Simulation summary

Crystal & Space group & Case & Theory & Remark & Result \\
\hline
Rh$_3$CuAl$_4$ & P4/mmm & - & PBEsol+DMFT & - & largest lasting moment of a d shell in the paramagnet 0.037 μB; largest instantaneous moment of a d shell 1.112 μB; mass enhancement of the quasiparticles 1.058 \\
Ca$_2$FeWO$_6$ & Fm$\bar{3}$m & - & PBEsol+DMFT & - & largest lasting moment of a d shell in the paramagnet 4.666 μB; largest instantaneous moment of a d shell 4.699 μB \\
Ti$_3$PtS$_3$Se$_5$ & P3m1 & - & PBEsol+DMFT & - & largest lasting moment of a d shell in the paramagnet 0.070 μB; largest instantaneous moment of a d shell 1.471 μB; mass enhancement of the quasiparticles 1.105 \\
VWCN & R$\bar{3}$m & - & PBEsol+DMFT & - & largest lasting moment of a d shell in the paramagnet 0.212 μB; largest instantaneous moment of a d shell 1.744 μB; mass enhancement of the quasiparticles 1.220 \\
ScFeO$_3$ & Amm2 & - & PBEsol+DMFT & not the ground state & largest lasting moment of a d shell in the paramagnet 4.672 μB; largest instantaneous moment of a d shell 4.702 μB \\
BaIrRhO$_6$ & P312 & +1% [0001] uniaxial strain, lateral dimensions fixed & PBEsol+DMFT & - & largest lasting moment of a d shell in the paramagnet 0.052 μB; largest instantaneous moment of a d shell 1.275 μB; mass enhancement of the quasiparticles 1.011 \\
Hf$_2$Ti$_2$O & P$\bar{3}$m1 & - & PBEsol+DMFT & - & largest lasting moment of a d shell in the paramagnet 0.191 μB; largest instantaneous moment of a d shell 1.666 μB; mass enhancement of the quasiparticles 1.206 \\
MoAl & Pmma & - & PBEsol+DMFT & - & largest lasting moment of a d shell in the paramagnet 0.123 μB; largest instantaneous moment of a d shell 1.743 μB; mass enhancement of the quasiparticles 1.111 \\